Simulation summary

We ran SevenNet-0 (machine-learned potential) on La$_{2}$B$_{3}$C in Amm2 and found that its formation energy is 0.15 eV per atom.
When the (001) surface of CaGe in Cmcm (7.9 Å film) is calculated with PBE, the work function φ is 3.47 eV.
When HfNb2CN2 in P-3m1 is calculated with PBEsol, the formation energy is -1.29 eV per atom.
When the (0001) facet of β-silicon nitride in P6$_{3}$/m (5.9 Å film) is calculated with WC (remark: doubtful: it includes the strain energy of another functional's geometry), the specific surface energy is 2.75 J/m2. Experiment gives Si3N4 (phase not stated) a mean surface energy of 1.8 J/m² (powder, clean, not oxidised).
We ran revPBE+D3(BJ) on the (110) surface of InTe in Fm-3m (4.4 Å film) (remark: doubtful) and found that its average DOS within approximately ±0.2 eV of the Fermi level is 0.405 states/eV per atom.
We ran PBEsol+D3(BJ) on the neutral point defect P$_\text{Al}$ in aluminum phosphide in Imm2 (under -1% of biaxial strain in the (110) plane, 32-atom cell, Al-rich) (remark: doubtful: it includes the strain energy of another functional's geometry) and found that its E$_{f}$ is 3.85 eV.
We ran PBE on the neutral point defect O$_\text{i}$ in W$_{3}$Mo$_{2}$N$_{5}$ in P-6m2 (40-atom cell) and found that its average DOS within approximately ±0.4 eV of the Fermi level is 0.445 states/eV per atom.
When the point defect Bi$_\text{Ge}$ in GeSiO$_{4}$ in Cmmm (1 in 4) is calculated with LDA (remark: doubtful: it includes the strain energy of another functional's geometry), the substitution energy E$_{sub}$ is 5.39 eV.
We ran PBE on Na substituting for Mg (site 2 of 2) in MgZnO2 in Pmmn (12.5% Na) and found that its net spin magnetic moment per cell is 0.977 Bohr magnetons and its maximum spin magnetic moment on a single atom is 0.077 Bohr magnetons.
We ran PBEsol on Mg$_{2}$Y$_{3}$Lu in C2 and found that its ρ is 4.901 g/cm³, its nearest-neighbor distance averaged over all atoms is 3.340 Å, its unit-cell edge length a is 10.15 Å, its lattice parameter b is 5.882 Å, its unit-cell parameter c is 6.503 Å and its angle between the a and c axes of the conventional cell is 121.2 degrees.
When the neutral point defect Va$_\text{Si}$ (site 1 of 2) in silica in P2$_{1}$ (36-atom cell) is calculated with PBEsol, the average outward breathing displacement of the defect's nearest neighbours is -0.223 Å and the maximum host-atom displacement is 0.901 Å.
When the neutral point defect Mo$_\text{Te}$ (next to 3 Mo) in WMoSe$_{2}$Te$_{2}$ in P3m1 (24-atom cell, from the pure elements) is calculated with LDA (remark: doubtful: it includes the strain energy of another functional's geometry), the E$_{f}$ is 4.75 eV.
We ran r2SCAN on the point defect Ag$_\text{Bi}$ in Laves phase KBi$_{2}$ (1 in 16) (remark: doubtful: the k-mesh, or the interpolation on it, may be too coarse) and found that its substitution energy E$_{sub}$ is 0.77 eV.
We ran r2SCAN+rVV10 on the neutral point defect As$_\text{i}$ in Al$_{3}$Ga$_{3}$As$_{4}$Bi$_{2}$ in Cm (48-atom cell, from the pure elements) (remark: doubtful: it includes the strain energy of another functional's geometry) and found that its E$_{f}$ is 2.33 eV.
We ran PBE on the (100) facet of HfZrAs$_{4}$ in Pmn2$_{1}$ (5.5 Å film) and found that its work function φ is 4.49 eV.
We ran LDA on the (100) surface of PtNiAl2 in I4/mmm (10.4 Å film) and found that its average DOS within approximately ±0.2 eV of the Fermi level is 0.393 states/eV per atom.
When Rh$_{3}$Ni$_{2}$ in C2/m is calculated with PBE, the average DOS within approximately ±0.2 eV of the Fermi level is 1.763 states/eV per atom, the spin polarisation in the vicinity of the Fermi level is -9.51 % and the maximum spin magnetic moment on a single atom is 0.436 Bohr magnetons.
When a (101) film of GeO2 (about 7 Å thick) is calculated with LDA, the unit-cell edge length a is 4.384 Å, the lattice parameter b is 5.241 Å, the nearest-neighbor distance averaged over all atoms is 1.836 Å and the thickness t measured between outermost atomic centres is 6.391 Å.
We ran LDA on the (11-20) facet of hexagonal close-packed zirconium (9.6 Å film) and found that its average DOS within approximately ±0.4 eV of the Fermi level is 1.468 states/eV per atom.
When a 2D slab of lead(II) oxide in Pmn2$_{1}$ (3 layers) is calculated with LDA, the directional harmonic mean hole mass ⟨1/m$_{h}$*⟩⁻¹ is 2.319 m_0.
When the (100) facet of GeTiO$_{4}$ in Cmmm (13.0 Å film) is calculated with LDA, the conduction band minimum below the vacuum level is 6.49 eV.
We ran PBE on the (110) surface of AlSb in F-43m (15.2 Å film) (remark: doubtful: it includes the strain energy of another functional's geometry) and found that its specific surface energy is 0.59 J/m2.
When Cd$_{3}$SeS$_{2}$ in Imm2 is calculated with r2SCAN, the formation energy is -0.80 eV per atom.
When GeSn3Si2N8 in Pm is calculated with r2SCAN (remark: doubtful), the directional harmonic mean hole mass ⟨1/m$_{h}$*⟩⁻¹ is 9.247 m_0.
We ran PBEsol on the (100) facet of GaPb$_{2}$Sn$_{2}$ in P2/c (6.1 Å film) and found that its theoretical bandgap is 0.00 eV.
When Zr3WMo2N6 in R3 is calculated with r2SCAN+SOC, the average DOS within approximately ±0.4 eV of the Fermi level is 0.249 states/eV per atom.
When CsAuI$_{2}$Cl in I4/mmm is calculated with PBEsol, the ρ is 5.596 g/cm³, the nearest-neighbor distance averaged over all atoms is 2.842 Å, the unit-cell edge length a is 8.112 Å, the unit-cell parameter c is 11.17 Å, the mean nearest-neighbour distance of Cl is 2.328 Å and the mean nearest-neighbour distance of I is 2.684 Å. When CsAuI2Cl (I4/mmm) is measured, a = 7.918, c = 11.164 Å (tetragonal distorted perovskite, powder X-ray diffraction).
When Mg$_{3}$ZnS$_{4}$ in P-43m is calculated with LDA, the volume is 21.5 A^3/atom.
We ran PBEsol+D3(BJ) on a neutral Zn vacancy (site 1 of 3) in MgZnSe2 in P3m1 (36-atom cell, from the pure elements) (remark: doubtful: it includes the strain energy of another functional's geometry) and found that its E$_{f}$ is 3.80 eV.
When Mg$_{5}$ZnO$_{6}$ in Cmmm is calculated with PBEsol, the unit-cell edge length a is 4.222 Å, the lattice parameter b is 12.67 Å and the unit-cell parameter c is 4.221 Å.
When HfTiSi$_{2}$ in P2$_{1}$/m is calculated with LDA, the average DOS within approximately ±0.2 eV of the Fermi level is 0.269 states/eV per atom.
We ran vdW-DF-cx on a 2D slab of HfTaSe$_{4}$ in P2/m (2 layers) and found that its cleavage energy E$_{cl}$ is 0.40 J/m2.